Computed values

Zn-Zr co-doped h-BN-like Al0.75Sc0.25N (4.17% Zn, 4.17% Zr of cation sites), constrained to be planar (relaxed lattice parameters and positions (zero stress), one Al32Sc12Zr2Zn2N48 SQS, no configurational averaging) was studied in r²SCAN+rVV10, where its cell volume normalized per cation site equals 21.78 Å³ and its lattice constant ratio (c/a) equals 1.258.

Within r²SCAN+rVV10, wurtzite GaN with Zn on 8.33% of the cation sites and Zr on 8.33% of the cation sites ((0001) film at +2% biaxial strain, one quasi-random Ga40Zn4Zr4N48 cell, lowest unconstrained path found for polarization reversal in 48 formula units) is found to have a transition-state cell volume normalized per cation site of 24.19 Å³, a c/a ratio at the transition state of 1.572 and a calculated bandgap (at the transition state) of 1.70 eV.

Within r²SCAN+rVV10, the polar Pca2₁ phase of Hf0.75Zr0.25O2 with 3.12 cat.% Ge (zero stress, single Hf23Zr8GeO64 SQS, homogeneous polarization switching via the tetragonal phase) is found to have a transition-state cell volume normalized per cation site of 33.37 Å³ and a calculated bandgap (at the transition state) of 4.84 eV.

Within r²SCAN+rVV10, NaCl-type AlN with 25% Be and 25% Hf substitution on the cation sublattice (relaxed lattice parameters and positions (zero stress), one Al24Be12Hf12N48 SQS, no configurational averaging) is found to have a cell volume normalized per cation site of 18.78 Å³.

Within r²SCAN+rVV10, polar orthorhombic (Pca21) HfO2 with La on 6.25% of the cation sites and compensating vacancies on 1.56% of the O sites (clamped to the polar phase's (001) plane at +2% biaxial strain, in its own lowest orientation, one quasi-random Hf30La2O63 cell) is found to have a cell volume normalized per cation site of 34.46 Å³ and an in-plane film stress, averaged over the two in-plane directions (tensile > 0) of 5.2 GPa.

Within r²SCAN+rVV10, wurtzite-type GaN with lithium substituted on 12.5% and silicon on 25% of the cation sites (zero external stress, single Ga30Si12Li6N48 SQS cell, concerted ferroelectric switching via layered hexagonal geometry) is found to have a transition-state cell volume normalized per cation site of 20.78 Å³, a c/a ratio at the transition state of 1.349 and a calculated bandgap (at the transition state) of 1.96 eV.

Within r²SCAN+rVV10, antipolar orthorhombic (Pbca) HfO2 with Ag on 6.25% of the cation sites and compensating vacancies on 4.69% of the O sites (stress-free, one quasi-random Hf30Ag2O61 cell) is found to have a cell volume normalized per cation site of 33.10 Å³.

Within r²SCAN+rVV10, titanium-doped, cation-deficient ZnO, hexagonal BN-like polymorph with planarity enforced, 4.17% dopant and 4.17% compensating vacancies on cation sites (relaxed lattice parameters and positions (zero stress), one Zn44Ti2O48 SQS, no configurational averaging) is found to have a cell volume normalized per cation site of 22.38 Å³ and a lattice constant ratio (c/a) of 1.302.

Within r²SCAN+rVV10, strontium-doped tetragonal HfO2 (P42/nmc), 3.12% of cation sites, with O vacancies on 1.56% (compensating) plus 1.56% (uncompensated) of O sites (relaxed lattice parameters and positions (zero stress), one Hf31SrO62 SQS, no configurational averaging) (remark: the tetragonal cell is distorted, and is tetragonal only on average) is found to have a cell volume normalized per cation site of 33.18 Å³.

Within r²SCAN+rVV10, wurtzite-type GaN with beryllium substituted on 12.5% and germanium on 12.5% of the cation sites (zero stress, one Ga36Be6Ge6N48 SQS supercell, best unconstrained minimum-energy path found for switching 48 f.u.) is found to have a transition-state cell volume normalized per cation site of 22.14 Å³, a c/a ratio at the transition state of 1.651 and a calculated bandgap (at the transition state) of 2.09 eV.

Within r²SCAN+rVV10, polar orthorhombic (Pca21) Hf0.75Zr0.25O2 with Ge on 6.25% of the cation sites (stress-free, one quasi-random Hf23Zr7Ge2O64 cell) is found to have a cell volume normalized per cation site of 33.25 Å³ and an average polar anion displacement relative to the fluorite structure of 0.240 Å.

Within r²SCAN+rVV10, Zn,O-codoped wurtzite AlN with 4.17% of the cation sites occupied by Zn and 4.17% of the anion sites by O (zero external stress, single Al46Zn2N46O2 SQS cell, concerted ferroelectric switching via layered hexagonal geometry) is found to have a transition-state cell volume normalized per cation site of 19.67 Å³, a c/a ratio at the transition state of 1.297 and a calculated bandgap (at the transition state) of 3.72 eV.

w-ZnO with 12.5% Sc and 6.25% compensating vacancies on the cation sublattice (zero external stress, single Zn39Sc6O48 SQS cell, concerted ferroelectric switching via layered hexagonal geometry) was studied in r²SCAN+rVV10, where its transition-state cell volume normalized per cation site equals 22.81 Å³, its c/a ratio at the transition state equals 1.311 and its calculated bandgap (at the transition state) equals 1.83 eV.

Within r²SCAN+rVV10, wurtzite-type AlN with zinc substituted on 8.33% and zirconium on 8.33% of the cation sites (-3% biaxially strained (0001) film, disorder represented by a single Al40Zn4Zr4N48 SQS, concerted polarization flip through the flat-layered hexagonal structure) is found to have a transition-state cell volume normalized per cation site of 19.59 Å³, a c/a ratio at the transition state of 1.564 and a calculated bandgap (at the transition state) of 2.40 eV.

Pca2₁ HfO2 with 6.25% Gd on cation sites, compensated by vacancies on 1.56% of O sites (ε = +3% (biaxial), (111) film, Hf30Gd2O63 SQS supercell, uniform P reversal along the tetragonal-mediated path) was studied in r²SCAN+rVV10 (remark: the tetragonal structure is no minimum here, so the path may pass by others; 4f levels left out), where its transition-state cell volume normalized per cation site equals 34.41 Å³ and its calculated bandgap (at the transition state) equals 3.93 eV.

Within r²SCAN+rVV10, wurtzite-type GaN with lithium substituted on 4.17% and tantalum on 4.17% of the cation sites (relaxed lattice parameters and positions (zero stress), one Ga44Li2Ta2N48 SQS, no configurational averaging) is found to have a cell volume normalized per cation site of 22.85 Å³, a lattice constant ratio (c/a) of 1.622 and a mean u parameter of 0.3777.

Within r²SCAN+rVV10, wurtzite-type AlN with zinc substituted on 16.7% and silicon on 16.7% of the cation sites (+1% biaxially strained (0001) film, disorder represented by a single Al32Zn8Si8N48 SQS, concerted polarization flip through the flat-layered hexagonal structure) is found to have a transition-state cell volume normalized per cation site of 19.06 Å³, a c/a ratio at the transition state of 1.437 and a calculated bandgap (at the transition state) of 2.96 eV.

Pca2₁ HfO2 with 6.25% Sr on cation sites, compensated by vacancies on 3.12% of O sites (ε = 0% (biaxial), (001) film, Hf30Sr2O62 SQS supercell, uniform P reversal, spacer and polar layers trading places) was studied in r²SCAN+rVV10, where its transition-state cell volume normalized per cation site equals 33.77 Å³ and its calculated bandgap (at the transition state) equals 4.48 eV.

Within r²SCAN+rVV10, Sr-Ti co-doped h-BN-like GaN (4.17% Sr, 4.17% Ti of cation sites), constrained to be planar (relaxed lattice parameters and positions (zero stress), one Ga44Sr2Ti2N48 SQS, no configurational averaging) is found to have a cell volume normalized per cation site of 22.80 Å³ and a lattice constant ratio (c/a) of 1.403.

Within r²SCAN+rVV10, the antipolar Pbca phase of ZrO2 with 6.25% cation-site Y and 3.12% anion-site H substitution (relaxed lattice parameters and positions (zero stress), one Zr30Y2O62H2 SQS, no configurational averaging) is found to have a cell volume normalized per cation site of 33.91 Å³.

Within r²SCAN+rVV10, wurtzite-type AlN with zinc substituted on 16.7% and titanium on 16.7% of the cation sites (+2% biaxially strained (0001) film, disorder represented by a single Al32Zn8Ti8N48 SQS, concerted polarization flip through the flat-layered hexagonal structure) is found to have a transition-state cell volume normalized per cation site of 19.85 Å³, a c/a ratio at the transition state of 1.365 and a calculated bandgap (at the transition state) of 0.38 eV.

Nd:HfO2 in the antipolar Pbca phase, 6.25 cation% Nd, with compensating V_O on 1.56% of O sites (coherent with the (111) plane of the polar phase at -2% biaxial strain, in its own most stable orientation, one SQS supercell (Hf30Nd2O63)) was studied in r²SCAN+rVV10, where its cell volume normalized per cation site equals 32.69 Å³ and its in-plane film stress, averaged over the two in-plane directions (tensile > 0) equals -8.5 GPa.

Within r²SCAN+rVV10, La,Nb-codoped polar orthorhombic ZrO2 (Pca2₁) with 6.25% La and 6.25% Nb on the cation sites (ε = -2% (biaxial), (001) film, Zr28La2Nb2O64 SQS supercell, uniform P reversal along the tetragonal-mediated path) is found to have a transition-state cell volume normalized per cation site of 33.64 Å³ and a calculated bandgap (at the transition state) of 3.70 eV.

Within r²SCAN+rVV10, Pca2₁ Hf0.5Zr0.5O2 with 3.12% Be on cation sites, compensated by vacancies on 1.56% of O sites (ε = +2% (biaxial), (111) film, Zr16Hf15BeO63 SQS supercell, uniform P reversal, spacer and polar layers trading places) (remark: another path to the same state is lower) is found to have a transition-state cell volume normalized per cation site of 35.47 Å³ and a calculated bandgap (at the transition state) of 4.41 eV.

antipolar orthorhombic (Pbca) Hf0.5Zr0.5O2 with N on 1.56% of the anion sites and F on 1.56% of the anion sites (relaxed lattice parameters and positions (zero stress), one Hf16Zr16O62NF SQS, no configurational averaging) was studied in r²SCAN+rVV10, where its cell volume normalized per cation site equals 33.35 Å³.

Within r²SCAN+rVV10, La,Mo-codoped polar orthorhombic Hf0.5Zr0.5O2 (Pca2₁) with 12.5% La and 6.25% Mo on the cation sites (relaxed lattice parameters and positions (zero stress), one Hf13Zr13La4Mo2O64 SQS, no configurational averaging) is found to have a cell volume normalized per cation site of 35.18 Å³ and an average polar anion displacement relative to the fluorite structure of 0.247 Å.

Within r²SCAN+rVV10, Pca2₁ ZrO2 with 6.25% Nd on cation sites, compensated by vacancies on 1.56% of O sites (coherent with the (001) plane of the polar phase at +2% biaxial strain, in its own most stable orientation, one SQS supercell (Zr30Nd2O63)) is found to have a cell volume normalized per cation site of 35.19 Å³ and an in-plane film stress, averaged over the two in-plane directions (tensile > 0) of 5.3 GPa.

monoclinic (P21/c) ZrO2 with Al on 12.5% of the cation sites and compensating vacancies on 3.12% of the O sites (clamped to the polar phase's (001) plane at +2% biaxial strain, in its own lowest orientation, one quasi-random Zr28Al4O62 cell) was studied in r²SCAN+rVV10, where its cell volume normalized per cation site equals 34.40 Å³ and its in-plane film stress, averaged over the two in-plane directions (tensile > 0) equals 0.7 GPa.

layered hexagonal (held flat) ZnO with Co on 16.7% of the cation sites (stress-free, one quasi-random Zn40Co8O48 cell) was studied in r²SCAN+rVV10, where its cell volume normalized per cation site equals 22.37 Å³, its lattice constant ratio (c/a) equals 1.296 and its M_tot per cell (spin only, FM start) equals 24 Bohr magnetons.

Within r²SCAN+rVV10, Pca2₁ HfO2 with 12.5% Y on cation sites, compensated by vacancies on 3.12% of O sites (ε = -2% (biaxial), (001) film, Hf28Y4O62 SQS supercell, uniform P reversal, spacer and polar layers trading places) (remark: includes an atom's hop to another site) is found to have a transition-state cell volume normalized per cation site of 32.77 Å³ and a calculated bandgap (at the transition state) of 4.21 eV.

Within r²SCAN+rVV10, antipolar orthorhombic (Pbca) ZrO2 with Ca on 6.25% of the cation sites and W on 6.25% of the cation sites (stress-free, one quasi-random Zr28Ca2W2O64 cell) is found to have a cell volume normalized per cation site of 33.70 Å³.

polar orthorhombic (Pca21) HfO2 with Ba on 3.12% of the cation sites and Nb on 6.25% of the cation sites (stress-free, one quasi-random Hf29Nb2BaO64 cell, uniform polarization reversal with oxygen crossing the cation planes, through Pbcm) was studied in r²SCAN+rVV10, where its transition-state cell volume normalized per cation site equals 32.88 Å³ and its calculated bandgap (at the transition state) equals 3.46 eV.